DFT results

When a W substitutional on Hf (W_Hf) in HfZrO4 (hafnium zirconate) (Pc) (polar orthorhombic phase, Hf and Zr in alternate (001) planes, charge -2, spin 1, about C1 symmetry, nucleus: O with 1 Hf at 2.10 Å, 1 W at 2.10 Å and 2 Zr at 2.14 to 2.20 Å, 2.1 Å from the atom with the most spin) is calculated with r2SCAN on HSE06 geometries (remark: this charge is never the stable one), the ¹⁷O quadrupolar coupling constant C_Q is -1.37 MHz and the spin density integrated over the atom's Voronoi cell is 0.052 electrons.